DFT results

| Compound | Symmetry | Theory | Result |
|---|---|---|---|
| Zr4CuP | P4/mcc | r2SCAN | Δa/a0 in percent at a ΔV/V0 of 1% 0.31; percent c-axis strain at 1% volumetric strain 0.38 |
| K2Nb3O5Cl7 | C2/c | r2SCAN | average self-force constant of K 14 N/m; average self-force constant of Nb 469 N/m; average self-force constant of O 231 N/m; average self-force constant of Cl 74 N/m |